Relaxed structures from a DFT study of Ti on C's site at the 30° Shockley partial in C (Fd-3m)

They can include metastable forms and reference structures, such as a clean host or a free molecule. Learned potentials proposed many of the starting structures, and made any amorphous part.

The defect in the perfect supercell (C575Ti), relaxed in r2SCAN:
576
Lattice="13.0796 -12.3316 0 13.0796 12.3316 0 0 0 10.0687" pbc="T T T"
C 13.08 -10.788 0.001
C 14.531 -10.277 0.001
C 10.173 -8.729 0.001
C 14.529 -8.737 0.001
C 11.626 -8.217 0.001
C 15.979 -8.227 0.001
C 7.266 -6.676 0
C 11.624 -6.678 0
C 15.974 -6.686 0.003
C 8.719 -6.163 0
C 13.075 -6.165 0.001
C 17.421 -6.177 0.006
C 8.719 -4.623 0
C 13.073 -4.624 0.001
C 17.392 -4.625 0.024
C 5.814 -4.109 0
C 10.171 -4.11 0
C 14.523 -4.111 0.002
C 18.832 -4.123 0.013
C 5.814 -2.569 0
C 10.172 -2.57 0
C 14.528 -2.569 0.001
C 23.258 -2.561 0.008
C 2.908 -2.055 0
C 7.266 -2.055 0
C 11.625 -2.056 0
C 15.98 -2.054 0.001
C 20.337 -1.994 0.013
C 2.907 -0.515 0
C 7.266 -0.515 0
C 11.626 -0.516 0
C 15.983 -0.512 0.001
C 20.331 -0.469 0.024
C 24.711 -0.506 0.001
C 0.003 0.002 0.001
C 4.36 -0.002 0
C 8.72 -0.002 0
C 13.079 -0.001 0
C 17.436 0.005 0.001
C 21.803 0.022 0.006
C 4.358 1.538 0
C 8.72 1.538 0
C 13.081 1.539 0
C 17.438 1.546 0.001
C 21.801 1.555 0.003
C 10.176 2.049 0
C 5.812 2.05 0.001
C 14.534 2.055 0
C 18.89 2.065 0.002
C 23.255 2.065 0.001
C 5.808 3.588 0.001
C 10.178 3.587 0.002
C 14.535 3.596 0
C 18.891 3.603 0.001
C 7.265 4.104 0.002
C 11.631 4.105 0.001
C 15.987 4.112 0
C 20.345 4.116 0
C 7.261 5.644 0.008
C 11.635 5.646 0.002
C 15.989 5.653 0
C 8.745 6.128 0.037
C 13.087 6.163 0.001
C 17.441 6.168 0
C 13.09 7.706 0.002
C 17.442 7.709 0
C 10.217 8.209 0.037
C 14.539 8.221 0
C 14.536 9.763 0
C 11.631 10.28 0.002
C 8.863 7.606 0.227
C 12.353 -10.274 1.259
C 12.351 -8.733 1.259
C 16.709 -8.738 1.26
C 9.446 -8.216 1.259
C 13.803 -8.222 1.26
C 9.445 -6.677 1.259
C 13.8 -6.681 1.26
C 18.158 -6.685 1.261
C 6.54 -6.163 1.259
C 10.897 -6.164 1.259
C 15.25 -6.168 1.262
C 6.54 -4.623 1.258
C 10.896 -4.624 1.259
C 15.242 -4.625 1.266
C 19.613 -4.634 1.262
C 7.993 -4.109 1.258
C 12.348 -4.111 1.259
C 16.685 -4.112 1.27
C 21.089 -4.122 1.301
C 3.635 -2.569 1.258
C 7.993 -2.569 1.258
C 12.35 -2.57 1.259
C 16.704 -2.568 1.261
C 21.079 -2.56 1.262
C 5.088 -2.055 1.258
C 9.446 -2.056 1.258
C 13.803 -2.055 1.259
C 18.161 -2.052 1.26
C 22.531 -2.049 1.262
C 0.73 -0.512 1.259
C 5.087 -0.515 1.259
C 9.446 -0.516 1.258
C 13.805 -0.515 1.259
C 18.162 -0.506 1.261
C 22.528 -0.505 1.261
C 2.181 0 1.259
C 6.54 -0.002 1.259
C 10.9 -0.004 1.258
C 15.258 0.001 1.259
C 19.611 0.027 1.27
C 23.982 0.005 1.26
C 2.179 1.541 1.259
C 6.539 1.537 1.259
C 10.902 1.536 1.259
C 15.259 1.542 1.259
C 23.98 1.546 1.26
C 19.614 1.559 1.266
C 7.993 2.049 1.26
C 3.632 2.053 1.259
C 12.355 2.051 1.259
C 16.712 2.058 1.259
C 21.072 2.066 1.261
C 7.995 3.587 1.262
C 12.357 3.592 1.259
C 16.713 3.599 1.259
C 21.072 3.604 1.26
C 5.083 4.105 1.26
C 9.457 4.086 1.272
C 13.81 4.109 1.259
C 18.166 4.115 1.259
C 9.463 5.608 1.279
C 13.812 5.65 1.259
C 18.167 5.655 1.259
C 6.535 6.159 1.262
C 10.916 6.154 1.267
C 15.264 6.166 1.259
C 10.946 7.706 1.279
C 15.266 7.707 1.259
C 12.379 8.22 1.272
C 16.717 8.222 1.258
C 12.362 9.764 1.262
C 13.811 10.278 1.26
C 13.08 -10.789 2.518
C 14.532 -10.276 2.518
C 10.172 -8.732 2.518
C 14.53 -8.736 2.518
C 11.624 -8.22 2.518
C 15.983 -8.223 2.518
C 7.266 -6.676 2.518
C 11.623 -6.679 2.518
C 15.981 -6.682 2.518
C 8.719 -6.163 2.517
C 13.074 -6.166 2.518
C 17.434 -6.168 2.519
C 8.718 -4.623 2.517
C 13.072 -4.625 2.519
C 17.43 -4.626 2.519
C 5.815 -4.109 2.517
C 10.17 -4.11 2.517
C 14.521 -4.111 2.52
C 18.888 -4.113 2.517
C 5.814 -2.569 2.517
C 10.171 -2.57 2.517
C 14.528 -2.569 2.518
C 18.892 -2.568 2.516
C 23.259 -2.567 2.52
C 2.91 -2.054 2.518
C 7.267 -2.056 2.517
C 11.624 -2.057 2.517
C 15.982 -2.054 2.519
C 20.346 -2.05 2.517
C 2.908 -0.514 2.517
C 7.267 -0.516 2.517
C 11.626 -0.517 2.517
C 15.983 -0.512 2.518
C 20.344 -0.504 2.519
C 24.709 -0.511 2.518
C 0.002 0.002 2.518
C 4.361 -0.001 2.517
C 8.72 -0.003 2.517
C 13.079 -0.002 2.517
C 17.436 0.003 2.519
C 21.799 0.006 2.519
C 4.359 1.54 2.518
C 8.721 1.535 2.518
C 13.081 1.538 2.517
C 17.438 1.546 2.518
C 21.799 1.548 2.518
C 10.177 2.044 2.52
C 5.813 2.052 2.518
C 14.534 2.054 2.517
C 18.89 2.066 2.52
C 23.253 2.059 2.518
C 5.812 3.593 2.518
C 10.18 3.579 2.522
C 14.536 3.595 2.517
C 18.891 3.604 2.519
C 7.266 4.104 2.518
C 11.633 4.102 2.52
C 15.988 4.112 2.517
C 20.345 4.116 2.518
C 7.266 5.645 2.52
C 11.637 5.644 2.521
C 15.99 5.653 2.517
C 8.724 6.153 2.526
C 13.09 6.163 2.52
C 17.442 6.168 2.517
C 8.721 7.706 2.548
C 13.099 7.707 2.522
C 17.443 7.709 2.517
C 10.186 8.221 2.526
C 14.545 8.221 2.52
C 14.539 9.763 2.518
C 11.632 10.278 2.518
C 12.353 -10.275 3.776
C 12.351 -8.734 3.776
C 16.711 -8.737 3.776
C 9.445 -8.218 3.776
C 13.804 -8.221 3.776
C 9.445 -6.677 3.776
C 13.802 -6.68 3.776
C 18.163 -6.682 3.776
C 6.54 -6.162 3.776
C 10.897 -6.165 3.776
C 15.254 -6.167 3.776
C 6.541 -4.622 3.776
C 10.895 -4.624 3.776
C 15.252 -4.625 3.776
C 19.617 -4.627 3.776
C 7.993 -4.109 3.776
C 12.346 -4.111 3.776
C 16.707 -4.112 3.776
C 21.076 -4.113 3.776
C 3.637 -2.568 3.776
C 7.993 -2.569 3.776
C 12.35 -2.57 3.776
C 16.71 -2.569 3.776
C 21.074 -2.566 3.776
C 5.088 -2.055 3.776
C 9.445 -2.057 3.776
C 13.802 -2.055 3.776
C 18.165 -2.054 3.776
C 22.529 -2.052 3.776
C 0.729 -0.513 3.776
C 5.087 -0.515 3.776
C 9.447 -0.517 3.776
C 13.805 -0.515 3.776
C 18.165 -0.511 3.776
C 22.527 -0.509 3.776
C 2.181 0 3.776
C 6.54 -0.002 3.776
C 10.901 -0.006 3.776
C 15.257 0.001 3.776
C 19.618 0.006 3.776
C 23.981 0.003 3.776
C 2.18 1.541 3.776
C 6.54 1.538 3.776
C 10.903 1.531 3.776
C 15.259 1.542 3.776
C 19.617 1.549 3.776
C 23.979 1.544 3.776
C 7.994 2.05 3.776
C 12.356 2.05 3.776
C 3.633 2.054 3.776
C 16.712 2.058 3.776
C 21.072 2.061 3.776
C 7.994 3.59 3.776
C 12.359 3.59 3.776
C 16.713 3.599 3.776
C 21.072 3.602 3.776
C 5.085 4.108 3.776
C 9.451 4.098 3.776
C 13.811 4.107 3.776
C 18.165 4.117 3.776
C 9.451 5.64 3.776
C 13.815 5.649 3.776
C 18.167 5.656 3.776
C 6.538 6.162 3.776
C 10.907 6.161 3.776
C 15.266 6.165 3.776
C 10.912 7.706 3.776
C 15.271 7.708 3.776
C 12.366 8.221 3.776
C 16.719 8.222 3.776
C 12.36 9.764 3.776
C 13.811 10.278 3.776
C 13.08 -10.789 5.034
C 14.532 -10.276 5.034
C 10.172 -8.732 5.034
C 14.53 -8.736 5.034
C 11.624 -8.22 5.034
C 15.983 -8.223 5.034
C 7.266 -6.676 5.034
C 11.623 -6.679 5.034
C 15.981 -6.682 5.033
C 8.719 -6.163 5.034
C 13.074 -6.166 5.033
C 17.434 -6.168 5.033
C 8.718 -4.623 5.034
C 13.072 -4.625 5.032
C 17.43 -4.626 5.032
C 5.815 -4.109 5.035
C 10.17 -4.11 5.034
C 14.521 -4.111 5.031
C 18.888 -4.113 5.034
C 5.814 -2.569 5.035
C 10.171 -2.57 5.035
C 14.528 -2.569 5.033
C 18.892 -2.568 5.036
C 23.259 -2.567 5.031
C 2.91 -2.054 5.034
C 7.267 -2.056 5.034
C 11.624 -2.057 5.035
C 15.982 -2.054 5.033
C 20.346 -2.05 5.034
C 2.908 -0.514 5.034
C 7.267 -0.516 5.034
C 11.626 -0.517 5.035
C 15.983 -0.512 5.033
C 20.344 -0.505 5.032
C 24.709 -0.511 5.034
C 0.002 0.002 5.034
C 4.361 -0.001 5.034
C 8.72 -0.004 5.034
C 13.079 -0.002 5.035
C 17.436 0.003 5.033
C 21.799 0.006 5.033
C 4.359 1.54 5.034
C 8.721 1.535 5.034
C 13.081 1.538 5.035
C 17.438 1.546 5.033
C 21.799 1.548 5.033
C 10.177 2.044 5.031
C 5.813 2.052 5.034
C 14.534 2.054 5.034
C 18.89 2.067 5.031
C 23.253 2.059 5.034
C 5.812 3.593 5.034
C 10.18 3.579 5.029
C 14.536 3.595 5.034
C 18.891 3.604 5.032
C 7.266 4.104 5.033
C 11.633 4.102 5.032
C 15.988 4.112 5.034
C 20.345 4.116 5.034
C 7.266 5.645 5.031
C 11.637 5.644 5.031
C 15.99 5.653 5.035
C 8.724 6.153 5.026
C 13.09 6.163 5.032
C 17.442 6.168 5.035
C 8.721 7.706 5.004
C 13.099 7.707 5.029
C 17.443 7.709 5.035
C 10.186 8.221 5.026
C 14.545 8.221 5.031
C 14.539 9.763 5.034
C 11.632 10.278 5.033
C 12.353 -10.274 6.292
C 12.351 -8.733 6.292
C 16.709 -8.738 6.292
C 9.446 -8.216 6.292
C 13.803 -8.222 6.292
C 9.445 -6.677 6.293
C 13.8 -6.681 6.291
C 18.159 -6.685 6.29
C 6.54 -6.163 6.293
C 10.897 -6.164 6.293
C 15.25 -6.168 6.29
C 6.54 -4.623 6.293
C 10.896 -4.624 6.293
C 15.242 -4.625 6.286
C 19.613 -4.634 6.29
C 7.993 -4.109 6.293
C 12.348 -4.111 6.292
C 16.685 -4.112 6.282
C 21.089 -4.122 6.251
C 3.635 -2.569 6.293
C 7.993 -2.569 6.293
C 12.35 -2.57 6.293
C 16.704 -2.568 6.29
C 21.079 -2.56 6.29
C 5.088 -2.055 6.293
C 9.446 -2.056 6.293
C 13.803 -2.055 6.292
C 18.161 -2.052 6.292
C 22.53 -2.049 6.289
C 0.73 -0.512 6.292
C 5.087 -0.515 6.293
C 9.446 -0.516 6.293
C 13.805 -0.515 6.293
C 18.162 -0.506 6.29
C 22.528 -0.505 6.29
C 2.181 0 6.292
C 6.54 -0.002 6.293
C 10.9 -0.004 6.293
C 15.258 0.001 6.292
C 19.611 0.027 6.282
C 23.982 0.005 6.292
C 2.18 1.541 6.292
C 6.539 1.537 6.292
C 10.902 1.535 6.293
C 15.259 1.542 6.293
C 23.98 1.546 6.292
C 19.614 1.559 6.286
C 7.993 2.049 6.292
C 3.632 2.053 6.292
C 12.355 2.051 6.293
C 16.712 2.058 6.292
C 21.072 2.066 6.29
C 7.995 3.587 6.29
C 12.357 3.592 6.292
C 16.713 3.599 6.293
C 21.072 3.604 6.292
C 5.083 4.106 6.292
C 9.457 4.086 6.28
C 13.81 4.109 6.293
C 18.166 4.115 6.292
C 9.463 5.608 6.272
C 13.812 5.65 6.292
C 18.167 5.655 6.293
C 6.535 6.159 6.289
C 10.916 6.154 6.285
C 15.264 6.166 6.293
C 10.946 7.706 6.272
C 15.266 7.707 6.293
C 12.38 8.219 6.28
C 16.717 8.222 6.293
C 12.362 9.764 6.29
C 13.811 10.278 6.292
C 8.863 7.606 7.324
C 15.975 -6.685 7.549
C 17.421 -6.177 7.546
C 17.392 -4.625 7.527
C 14.523 -4.111 7.55
C 18.832 -4.123 7.538
C 23.258 -2.561 7.544
C 20.337 -1.994 7.538
C 20.331 -0.469 7.527
C 21.803 0.021 7.546
C 21.801 1.555 7.549
C 18.89 2.065 7.55
C 10.178 3.587 7.549
C 7.265 4.104 7.55
C 7.261 5.644 7.544
C 11.635 5.646 7.549
C 8.745 6.127 7.514
C 13.09 7.706 7.549
C 10.217 8.209 7.514
C 11.631 10.28 7.55
C 13.08 -10.788 7.551
C 14.531 -10.277 7.551
C 10.173 -8.729 7.551
C 14.529 -8.737 7.551
C 11.626 -8.217 7.551
C 15.979 -8.227 7.55
C 7.266 -6.676 7.551
C 11.624 -6.678 7.551
C 8.719 -6.163 7.551
C 13.075 -6.165 7.551
C 8.719 -4.623 7.552
C 13.073 -4.624 7.551
C 5.814 -4.109 7.552
C 10.171 -4.11 7.551
C 5.814 -2.569 7.552
C 10.172 -2.57 7.552
C 14.528 -2.569 7.551
C 18.881 -2.561 7.554
C 2.908 -2.055 7.551
C 7.266 -2.055 7.552
C 11.625 -2.056 7.551
C 15.98 -2.054 7.55
C 2.907 -0.515 7.551
C 7.266 -0.515 7.551
C 11.626 -0.516 7.552
C 15.983 -0.512 7.551
C 24.711 -0.506 7.55
C 0.003 0.002 7.55
C 4.36 -0.002 7.551
C 8.72 -0.002 7.552
C 13.079 -0.001 7.551
C 17.436 0.005 7.55
C 4.358 1.538 7.551
C 8.72 1.538 7.551
C 13.081 1.539 7.551
C 17.438 1.546 7.551
C 10.176 2.049 7.551
C 5.812 2.05 7.551
C 14.534 2.055 7.551
C 23.255 2.065 7.55
C 5.808 3.588 7.55
C 14.535 3.596 7.551
C 18.891 3.603 7.551
C 11.631 4.105 7.551
C 15.987 4.112 7.551
C 20.345 4.116 7.551
C 15.989 5.653 7.551
C 13.087 6.163 7.551
C 17.441 6.168 7.552
C 17.442 7.709 7.552
C 14.539 8.221 7.551
C 14.536 9.763 7.551
C 12.357 -10.268 8.81
C 12.354 -8.73 8.81
C 16.701 -8.75 8.81
C 9.446 -8.216 8.81
C 13.804 -8.22 8.81
C 9.445 -6.677 8.81
C 13.802 -6.679 8.81
C 18.134 -6.723 8.81
C 6.54 -6.163 8.81
C 10.898 -6.164 8.81
C 15.252 -6.168 8.81
C 19.569 -6.204 8.81
C 19.332 -4.728 8.81
C 6.54 -4.623 8.81
C 10.897 -4.623 8.81
C 15.246 -4.625 8.81
C 7.993 -4.109 8.81
C 12.348 -4.111 8.81
C 16.69 -4.11 8.81
Ti 21.056 -4.099 8.809
C 3.635 -2.569 8.81
C 7.993 -2.569 8.81
C 12.35 -2.57 8.81
C 16.703 -2.567 8.81
C 21.075 -2.263 8.81
C 5.087 -2.055 8.81
C 9.446 -2.056 8.81
C 13.803 -2.055 8.81
C 18.157 -2.049 8.81
C 22.545 -1.995 8.81
C 0.727 -0.514 8.81
C 5.087 -0.515 8.81
C 9.446 -0.516 8.81
C 13.805 -0.515 8.81
C 18.161 -0.505 8.81
C 22.555 -0.47 8.81
C 2.179 -0.002 8.81
C 6.54 -0.002 8.81
C 10.9 -0.003 8.81
C 15.258 0.001 8.81
C 19.611 0.022 8.81
C 23.994 0.026 8.81
C 2.177 1.537 8.81
C 6.539 1.539 8.81
C 10.902 1.536 8.81
C 15.259 1.542 8.81
C 19.615 1.555 8.81
C 23.988 1.557 8.81
C 3.627 2.047 8.81
C 7.993 2.053 8.81
C 12.355 2.052 8.81
C 16.712 2.058 8.81
C 21.072 2.064 8.81
C 7.994 3.594 8.81
C 12.356 3.593 8.81
C 16.713 3.599 8.81
C 21.072 3.603 8.81
C 5.067 4.087 8.81
C 9.451 4.103 8.81
C 13.809 4.109 8.81
C 18.166 4.115 8.81
C 9.459 5.641 8.81
C 13.811 5.65 8.81
C 18.167 5.655 8.81
C 10.909 6.159 8.81
C 15.263 6.166 8.81
C 10.914 7.698 8.81
C 15.265 7.707 8.81
C 12.361 8.219 8.81
C 16.716 8.222 8.81
C 12.355 9.762 8.81
C 13.808 10.276 8.81
C 18.881 -2.561 10.066
